Computed values

compound & space group & case & measured & method & remark & result \\
\hline
tetragonal Bi$_{2}$Ru$_{2}$Ba & No. 139 & - & - & DFT (r2SCAN) & doubtful: it includes the strain energy of another functional's geometry & formation energy from the elements -0.16 eV atom⁻¹ \\
CdHgS2 & R3m & - & - & DFT-PBE & without LO-TO splitting & highest optical phonon frequency at Γ 275 cm⁻¹ \\
CdSeMoO6 & - & sheet, +3% biaxial strain in its plane & - & DFT (r2SCAN) & - & hole eff. mass (directional harmonic avg.) 2.280 mₑ; total energy per atom referenced to zero strain 9.472 meV/atom; average in-plane stress σ$_{2D}$ (+ tensile, − compressive) 3.554 N/m \\
tetragonal Hf$_{2}$ScKO$_{6}$ & No. 123 & - & - & DFT (r2SCAN) & doubtful & m$_{e}$* 1.28 mₑ \\
ScIn2GaO6 & R3 & - & - & MACE-MPA-0 (machine-learned potential) & - & lowest optical phonon frequency at Γ (imaginary shown as negative) 129.3 cm⁻¹ \\
orthorhombic ZrSi$_{2}$O$_{6}$ & No. 21 & - & - & DFT-PBE & - & a-axis length 5.211 Å; b lattice parameter 9.974 Å; length of lattice vector c 6.042 Å; density ρ 2.574 g/cm3; average nearest-neighbor distance 1.667 Å; shortest Si–neighbor distance in the first coordination shell 1.627 Å \\
GeAsSe & - & 2D sheet, uniaxial strain of +2% in the sheet plane, transverse to the shortest primitive vector & - & SevenNet-l3i5 (machine-learned potential) & - & total energy per atom referenced to zero strain 1.019 meV/atom; uniaxial stress as force per unit width (positive for tension) 0.374 N/m \\
tetragonal Zr$_{2}$CN & No. 123 & uniaxial strain ∥ [100]: +1.5% & - & DFT (LDA) & doubtful: it includes the strain energy of another functional's geometry & total energy per atom referenced to zero strain 6.208 meV/atom \\
Mg2Zn3O5 & R3m & at 2 GPa & - & vdW-DF2 & - & m$_{e}$* 0.23 mₑ \\
hexagonal Cu$_{2}$SeTe & No. 187 & uniaxial strain ∥ [0001]: -0.8% & - & PET-OMAD-S (machine-learned potential) & - & cell volume per atom 18.1 Å^3/atom \\
cubic Nb$_{2}$SrBaO$_{6}$ & No. 225 & - & - & DFT-PBEsol & - & density ρ 6.354 g/cm3; average nearest-neighbor distance 2.190 Å; a-axis length 8.091 Å; average distance from the Nb site to its 6 nearest neighbors 2.023 Å \\
WPt3 & I4/mmm & -1.5% biaxial strain in the (001) plane & - & DFT-PBE & - & lowest optical phonon frequency at Γ (imaginary shown as negative) 106.3 cm⁻¹ \\
HfTi2MoO8 & Cmmm & - & - & DFT-PBEsol & - & formation energy from the elements -2.92 eV atom⁻¹ \\
CdI2 & - & sheet, +1% biaxial strain in its plane & - & DFT (r2SCAN) & - & hole eff. mass (directional harmonic avg.) 0.663 mₑ; total energy per atom referenced to zero strain 1.117 meV/atom; average in-plane stress σ$_{2D}$ (+ tensile, − compressive) 0.356 N/m \\
orthorhombic Tl$_{3}$Eu$_{7}$C$_{2}$ & No. 65 & - & - & PBE+U & - & maximum atom-resolved spin moment 6.770 Bohr magnetons \\
W2MoS6 & - & sheet, +2.4% uniaxial strain in its plane, at right angles to a shortest lattice vector, other dimensions held & - & PET-MAD-S 1.6 (machine-learned potential) & - & total energy per atom referenced to zero strain 7.484 meV/atom; uniaxial stress as force per unit width (positive for tension) 3.311 N/m \\
cubic perovskite TiSrO$_{3}$ & - & - & - & optB88-vdW & doubtful & hole eff. mass (directional harmonic avg.) 1.157 mₑ \\
rhombohedral C & No. 148 & - & C (diamond, Fd-3m): bulk modulus = 444 GPa (295 K) & DFT-PBEsol & - & bulk elastic modulus 387 GPa \\
trigonal AlInN$_{2}$ & No. 156 & [0001] axis strained by +2%, remaining dimensions unchanged & Al0.5In0.5N (alloy, wurtzite, P63mc): optical gap = 2.56 eV (film, sputtered on sapphire, degenerate n-type 10^20-10^21 cm-3, Burstein-Moss shifted) & DFT-PBE & - & computed direct gap E$_{g}$,dir 0.702 eV \\
rhombohedral PtWS$_{4}$ & No. 160 & - & - & PBE+D3(BJ) & - & density ρ 7.811 g/cm3; average nearest-neighbor distance 2.415 Å; a-axis length 3.254 Å; length of lattice vector c 35.27 Å; average distance from the Pt site to its 6 nearest neighbors 2.414 Å \\
rhombohedral SnSi$_{4}$C$_{5}$ & No. 160 & - & - & GFN1-xTB (tight binding) & without LO-TO splitting & highest optical phonon frequency at Γ 876 cm⁻¹ \\
hexagonal NiIrGe & No. 194 & - & - & SevenNet-l3i5 (machine-learned potential) & - & bulk elastic modulus 235 GPa \\
tetragonal MgCd$_{2}$S$_{3}$ & No. 119 & - & - & DFT-PBEsol & without LO-TO splitting & highest optical phonon frequency at Γ 347 cm⁻¹ \\
orthorhombic V$_{2}$TiHfO$_{8}$ & No. 44 & under biaxial strain of +1.6% in the (001) plane, other dimensions fixed & - & hybrid DFT (HSE06) & - & maximum atom-resolved spin moment 0.799 Bohr magnetons \\